When ordered Fe₅Ga₀.₅Al₂.₅ [I422] is calculated with DFT (r2SCAN), the Vzz(Ga) is -3.91 ×10²¹ V/m², the Ga quadrupolar asymmetry parameter ηQ is 0.00, the magnitude of e²qQ/h at the Ga site is 16.2 MHz and the highest-frequency Ga NQR line is 8.08 MHz.
When Ca₃Ga₃PtSi₂ [P6̄2m] is calculated with DFT (r2SCAN), the Vzz(Ca) is -0.72 ×10²¹ V/m², the Ca quadrupolar asymmetry parameter ηQ is 0.58, the magnitude of e²qQ/h at the Ca site is 0.712 MHz, the highest-frequency Ca NQR line is 0.147 MHz, the Vzz(Ga) is -6.05 ×10²¹ V/m² and the Ga quadrupolar asymmetry parameter ηQ is 0.25.
When Ag₃LaPd₂ [P6/mmm] is calculated with DFT (r2SCAN), the Vzz(La) is 13.3 ×10²¹ V/m², the La quadrupolar asymmetry parameter ηQ is 0.00, the magnitude of e²qQ/h at the La site is 66.2 MHz, the highest-frequency La NQR line is 14.2 MHz, the Vzz(Pd) is -6.92 ×10²¹ V/m² and the Pd quadrupolar asymmetry parameter ηQ is 0.00.
When CrF₈In₂Sr [P1̄] is calculated with r2SCAN+U, the Vzz(Sr) is -5.73 ×10²¹ V/m², the Sr quadrupolar asymmetry parameter ηQ is 0.66, the magnitude of e²qQ/h at the Sr site is 42.3 MHz, the highest-frequency Sr NQR line is 6.79 MHz, the Vzz(In) is -13.3 ×10²¹ V/m² and the In quadrupolar asymmetry parameter ηQ is 0.36.
When Cr₂GaO₆ [P4₂/mnm] is calculated with r2SCAN+U, the Vzz(Ga) is 1.83 ×10²¹ V/m², the Ga quadrupolar asymmetry parameter ηQ is 0.57, the magnitude of e²qQ/h at the Ga site is 7.58 MHz, the highest-frequency Ga NQR line is 3.99 MHz, the Vzz(Cr) is -5.38 ×10²¹ V/m² and the Cr quadrupolar asymmetry parameter ηQ is 0.66.
When CeN₆Sr₃Th₂ [C2/m] is calculated with DFT (r2SCAN), the Vzz(Ce) is 14.5 ×10²¹ V/m², the Ce quadrupolar asymmetry parameter ηQ is 0.00, the Vzz(Th) is 38.1 ×10²¹ V/m², the Th quadrupolar asymmetry parameter ηQ is 0.01, the magnitude of e²qQ/h at the Th site is 2865 MHz and the highest-frequency Th NQR line is 859 MHz.
We ran r2SCAN+U on LiMo₃O₁₆P₃ [P1̄] and found that its Vzz(Li) is 0.12 ×10²¹ V/m², its Li quadrupolar asymmetry parameter ηQ is 0.63, its magnitude of e²qQ/h at the Li site is 0.116 MHz and its highest-frequency Li NQR line is 0.062 MHz.
When Sc2ZrRh5B2 [P4/mbm] is calculated with DFT (r2SCAN), the Vzz(Sc) is 1.04 ×10²¹ V/m², the Sc quadrupolar asymmetry parameter ηQ is 0.35, the magnitude of e²qQ/h at the Sc site is 5.54 MHz, the highest-frequency Sc NQR line is 1.17 MHz, the Vzz(Zr) is 0.83 ×10²¹ V/m² and the Zr quadrupolar asymmetry parameter ηQ is 0.00.
We ran r2SCAN+rVV10 on Sc₂Se₄Sr [Cmcm] and found that its Vzz(Sr) is 4.83 ×10²¹ V/m², its Sr quadrupolar asymmetry parameter ηQ is 0.13, its magnitude of e²qQ/h at the Sr site is 35.6 MHz, its highest-frequency Sr NQR line is 5.93 MHz, its Vzz(Sc) is -2.52 ×10²¹ V/m² and its Sc quadrupolar asymmetry parameter ηQ is 0.28.
We ran DFT (r2SCAN) on CeHfO₆Sr₂ [P2₁/c] and found that its Vzz(Sr) is -5.12 ×10²¹ V/m², its Sr quadrupolar asymmetry parameter ηQ is 0.10, its magnitude of e²qQ/h at the Sr site is 37.8 MHz, its highest-frequency Sr NQR line is 6.29 MHz, its Vzz(Ce) is 4.15 ×10²¹ V/m² and its Ce quadrupolar asymmetry parameter ηQ is 0.05.
When rhombohedral Co₁₇Gd₂ is calculated with DFT (r2SCAN), the Vzz(Gd) is 7.53 ×10²¹ V/m², the Gd quadrupolar asymmetry parameter ηQ is 0.00, the magnitude of e²qQ/h at the Gd site is 231 MHz and the highest-frequency Gd NQR line is 116 MHz.
We ran r2SCAN+rVV10 on AuCs₂Pd₂ [R3̄m] and found that its Vzz(Cs) is -5.47 ×10²¹ V/m², its Cs quadrupolar asymmetry parameter ηQ is 0.00, its magnitude of e²qQ/h at the Cs site is 0.454 MHz, its highest-frequency Cs NQR line is 0.097 MHz, its Vzz(Pd) is 7.60 ×10²¹ V/m² and its Pd quadrupolar asymmetry parameter ηQ is 0.00.